Calculated properties

Within r2SCAN+rVV10, In₂AlGaN₄ in Pm, monoclinic (remark: doubtful: it includes the strain energy of another functional's geometry) is found to have a mixing enthalpy with respect to Pm InGaN₂ and Pm InAlN₂ of 0.508 meV/atom.